Simulation summary

[rev-vdW-DF2] the reaction CH3OH* → CH3O* + H* on Mo(110) precovered with 10.7 F per nm², 1.12 nm² cell (remark: the layer has a lower arrangement that the search missed; the barrier may be too high, as the path starts above the reactants' lowest state; counts from the reactant's rearranged layer; the top may be too high, as its layer is in a higher form than the reactant's): O-H separation at the saddle point for the dissociating bond = 1.22 Å, magnitude of the imaginary frequency at the transition state in the rigid-slab approximation = 1241 cm-1, total net Bader charge of the adsorbed species in the TS geometry = -0.26 e, ZPE correction to E_a,fwd = -0.20 eV
[rev-vdW-DF2] the reaction Hacac* → acac* + H* on Ru(10-15), Hacac: acetylacetone (enol), acac: acetylacetonate: O-H separation at the saddle point for the dissociating bond = 1.37 Å, magnitude of the imaginary frequency at the transition state in the rigid-slab approximation = 1363 cm-1, total net Bader charge of the adsorbed species in the TS geometry = -0.68 e, ZPE correction to E_a,fwd = -0.21 eV
[rev-vdW-DF2] HCOOH(ads) → HCOO(ads) + H(ads) on Rh(111) at a C precoverage of 4.0 nm⁻², A = 1.01 nm²: O-H separation at the saddle point for the dissociating bond = 1.47 Å, magnitude of the imaginary frequency at the transition state in the rigid-slab approximation = 693 cm-1, total net Bader charge of the adsorbed species in the TS geometry = -0.32 e, ZPE correction to E_a,fwd = -0.20 eV